DFT results

r²SCAN run on ZnCaF4 (space group C2/c, No. 15), neutral Zn vacancy, simulation box of 24 atoms finished: cell spin magnetic moment = 2 μB, maximum local spin moment = 0.195 μB